{"compound": "CrPt7", "space_group": "Fm-3m", "system": "Mn substituting for Cr, 1 in 4", "method": "PBEsol+DMFT", "highest long-lived on-site d-electron moment in the paramagnetic (PM) phase [μB]": 4.098, "maximum instantaneous local moment of a d shell [μB]": 4.186}
{"compound": "trirutile-type nickel tantalate", "system": "Mo_Ni, on 1 of 4 sublattice sites", "method": "r²SCAN+rVV10", "calculated maximum gap around the Fermi energy [eV]": 0.633, "calculated gap between the highest occupied and lowest unoccupied levels [eV]": 0.000}
{"compound": "Ta3Mo2Rh", "space_group": "Cmmm", "system": "(010) slab, film thickness 6.7 Å", "method": "DFT-PBEsol", "work function [eV]": 4.8}
{"compound": "InGa4As5", "space_group": "Cm", "system": "(010) surface, 4.1 Å film", "method": "DFT (r2SCAN)", "conduction band minimum below the vacuum level [eV]": 3.6}